According to r2SCAN, Ca2MgAu4Zn3 (P-4m2) has a L* of 90, an a* (CIELAB colour) of -1, a CIELAB b* of 3 and a C* value in CIELAB color space of 3. According to r2SCAN, LaRhPdGa2 (P4/nmm) has a L* of 80, an a* (CIELAB colour) of 0.00, a CIELAB b* of 7 and a C* value in CIELAB color space of 7. At the r2SCAN level, LaMgPd6 (P4/mmm) shows a L* of 75, an a* (CIELAB colour) of 1, a CIELAB b* of -5 and a C* value in CIELAB color space of 5. According to r2SCAN, HfPt9Sn2 (P4/mmm) has a L* of 82, an a* (CIELAB colour) of -3, a CIELAB b* of 1 and a C* value in CIELAB color space of 3. According to r2SCAN, Ca6In5Ga (Cmmm) has a L* of 81, an a* (CIELAB colour) of 10, a CIELAB b* of 4 and a C* value in CIELAB color space of 10. According to r2SCAN, Sr2Pt2Cu (Immm) has a L* of 71, an a* (CIELAB colour) of -1, a CIELAB b* of 3 and a C* value in CIELAB color space of 3. According to r2SCAN, Au2ZrGa (Fm-3m) has a L* of 82, an a* (CIELAB colour) of 2, a CIELAB b* of 9 and a C* value in CIELAB color space of 9. According to r2SCAN+rVV10, La6NTe5 (C2/m) has a L* of 51, an a* (CIELAB colour) of -3, a CIELAB b* of -11 and a C* value in CIELAB color space of 12. According to r2SCAN, Ti3IrGa2 (P4/mmm) has a L* of 79, an a* (CIELAB colour) of 1, a CIELAB b* of 4 and a C* value in CIELAB color space of 4. At the r2SCAN level, Pd6Ag5Bi (Immm) shows a L* of 82, an a* (CIELAB colour) of 0.00, a CIELAB b* of 6 and a C* value in CIELAB color space of 6. According to r2SCAN, Zr2NiZn16 (R3m) has a L* of 76, an a* (CIELAB colour) of 3, a CIELAB b* of 0.00 and a C* value in CIELAB color space of 3. At the r2SCAN level, Mg4Pd3Pt2 (P-3m1) shows a L* of 83, an a* (CIELAB colour) of -1, a CIELAB b* of 7 and a C* value in CIELAB color space of 8. According to r2SCAN+rVV10, Ba2Au3InBi4 (P-4m2) has a L* of 76, an a* (CIELAB colour) of 2, a CIELAB b* of 1 and a C* value in CIELAB color space of 2. According to r2SCAN, Nb5Ga13 (Cmmm) has a L* of 75, an a* (CIELAB colour) of 2, a CIELAB b* of -2 and a C* value in CIELAB color space of 3. According to r2SCAN, YAg8Zn4 (I4/mmm) has a L* of 90, an a* (CIELAB colour) of 0.00, a CIELAB b* of 8 and a C* value in CIELAB color space of 8. According to r2SCAN, lutetium(III) hydride (P-3c1) has a L* of 60, an a* (CIELAB colour) of 1, a CIELAB b* of -5 and a C* value in CIELAB color space of 5. At the r2SCAN level, Mg2Rh (Cmcm) shows a L* of 80, an a* (CIELAB colour) of 2, a CIELAB b* of 9 and a C* value in CIELAB color space of 10. At the r2SCAN level, ZnIn6Bi (C2/m) shows a L* of 94, an a* (CIELAB colour) of 0.00, a CIELAB b* of -1 and a C* value in CIELAB color space of 1. At the r2SCAN level, Li5MgAu6 (P2/m) shows a L* of 93, an a* (CIELAB colour) of -3, a CIELAB b* of 2 and a C* value in CIELAB color space of 3. At the r2SCAN level, quicksilver (P6/mmm) shows a L* of 80, an a* (CIELAB colour) of 0.00, a CIELAB b* of -6 and a C* value in CIELAB color space of 6. According to r2SCAN, ScRhCuAl (F-43m) has a L* of 67, an a* (CIELAB colour) of 17, a CIELAB b* of -4 and a C* value in CIELAB color space of 17. At the r2SCAN+rVV10 level, La8As3SeS4 (R-3m) shows a L* of 50, an a* (CIELAB colour) of -11, a CIELAB b* of -12 and a C* value in CIELAB color space of 16. At the r2SCAN level, La3Co2In3 (C2/m) shows a L* of 78, an a* (CIELAB colour) of 1, a CIELAB b* of 1 and a C* value in CIELAB color space of 1. At the r2SCAN level, ScIr2Si (Cmcm) shows a L* of 75, an a* (CIELAB colour) of -4, a CIELAB b* of -2 and a C* value in CIELAB color space of 4. At the r2SCAN level, Ba2NiPdZn6 (Fm-3m) shows a L* of 77, an a* (CIELAB colour) of -8, a CIELAB b* of -4 and a C* value in CIELAB color space of 9. At the r2SCAN level, Sr2CuTe2F2 (P-4m2) shows a L* of 40, an a* (CIELAB colour) of -5, a CIELAB b* of -5 and a C* value in CIELAB color space of 7. According to r2SCAN+rVV10, SnIrTe4 (C2/m) has a L* of 78, an a* (CIELAB colour) of 0.00, a CIELAB b* of 1 and a C* value in CIELAB color space of 1. According to r2SCAN, Sc6Sb3TeSe2 (C2/m) has a L* of 65, an a* (CIELAB colour) of 0.00, a CIELAB b* of -3 and a C* value in CIELAB color space of 3. At the r2SCAN level, Hf3TiRh2 (P4mm) shows a L* of 81, an a* (CIELAB colour) of -3, a CIELAB b* of 8 and a C* value in CIELAB color space of 9. According to r2SCAN, Nb5VSb2 (P-4m2) has a L* of 81, an a* (CIELAB colour) of 0.00, a CIELAB b* of 2 and a C* value in CIELAB color space of 2. According to r2SCAN, Sc2Hf2Ag (I4/mmm) has a L* of 79, an a* (CIELAB colour) of 1, a CIELAB b* of 12 and a C* value in CIELAB color space of 12. At the r2SCAN level, TaIrB3 (Cmcm) shows a L* of 77, an a* (CIELAB colour) of 6, a CIELAB b* of -3 and a C* value in CIELAB color space of 7.